DFT results

At the vdW-DF2 level, C2H4/(2×1)-O/Mo(110) with half a monolayer of threefold-site O (molecular adsorption, coverage 0.89 nm⁻²) (remark: a bond of the surface opens) shows a shortest adsorbate–surface C–Mo distance of 2.35 Å.